{"compound": "B4Bi2NaTa11", "space_group": "Pmmn", "method": "r2SCAN", "enthalpy of formation [eV/atom]": -0.4}
{"compound": "Al2MgO6Ti", "space_group": "R3", "method": "r2SCAN+U", "enthalpy of formation [eV/atom]": -3.3}
{"compound": "C6Ge3Se6Ta12Tl", "space_group": "P-62m", "method": "r2SCAN", "enthalpy of formation [eV/atom]": -0.7}
{"compound": "Ho2Te3", "space_group": "C2/m", "method": "r2SCAN+D4", "enthalpy of formation [eV/atom]": -1.6}
{"compound": "AuCTaV", "space_group": "P-3m1", "method": "r2SCAN", "enthalpy of formation [eV/atom]": -0.4}
{"compound": "As2ScTc4", "space_group": "P42/mnm", "method": "r2SCAN", "enthalpy of formation [eV/atom]": -0.5}
{"compound": "Zn2InNbN4", "space_group": "I-42m", "method": "r2SCAN+rVV10", "enthalpy of formation [eV/atom]": -0.5}
{"compound": "Cs2Cu4ReScSe4Te4", "space_group": "C2", "method": "r2SCAN", "enthalpy of formation [eV/atom]": -0.6}